Calculations on In substituting for B in BaBiBS4 [P-1] (1 in 6) with r2SCAN+rVV10 yield a substitutional energy of 1.03 eV.